- tetragonal ordered BaIn2.5Al1.5 (space group P-4m2, tetragonal): r2SCAN shear modulus 24.3 GPa, Young's modulus 61.8 GPa, Poisson ratio 0.27, density 5.60 g/cm³, hydrostatic bulk modulus 45.4 GPa, universal anisotropy index 0.21
- ThAl4C4 (space group I4/m): r2SCAN shear modulus 113 GPa, Young's modulus 279 GPa, Poisson ratio 0.23, density 5.72 g/cm³, hydrostatic bulk modulus 172 GPa, universal anisotropy index 0.18
- triclinic C12H13N3O (space group P-1, triclinic): r²SCAN+rVV10 shear modulus 5.6 GPa, Young's modulus 14.5 GPa, Poisson ratio 0.31, density 1.38 g/cm³, hydrostatic bulk modulus 11.9 GPa, universal anisotropy index 4.8
- monoclinic SrPd2S4 (space group P21/m, monoclinic): r2SCAN shear modulus 19.2 GPa, Young's modulus 51.6 GPa, Poisson ratio 0.35, density 4.79 g/cm³, hydrostatic bulk modulus 54.5 GPa, universal anisotropy index 1.4
- cubic Mg2Ag (space group Fd-3m, cubic): r2SCAN shear modulus 31.7 GPa, Young's modulus 80.5 GPa, Poisson ratio 0.27, density 4.37 g/cm³, hydrostatic bulk modulus 58.4 GPa, universal anisotropy index 0.08
- Co4Ir5 (space group I4/mmm): r2SCAN shear modulus 137 GPa, Young's modulus 351 GPa, Poisson ratio 0.28, density 17 g/cm³, hydrostatic bulk modulus 262 GPa, universal anisotropy index 0.40
- monoclinic Mg2Ni2Ga3 (space group C2/m, monoclinic): r2SCAN shear modulus 53.5 GPa, Young's modulus 135 GPa, Poisson ratio 0.26, density 5.85 g/cm³, hydrostatic bulk modulus 92.1 GPa, universal anisotropy index 0.84
- orthorhombic Gd2(CN2)NBr (space group Cmmm, orthorhombic): r2SCAN shear modulus 35.3 GPa, Young's modulus 93.6 GPa, Poisson ratio 0.32, density 6.41 g/cm³, hydrostatic bulk modulus 87.5 GPa, universal anisotropy index 0.85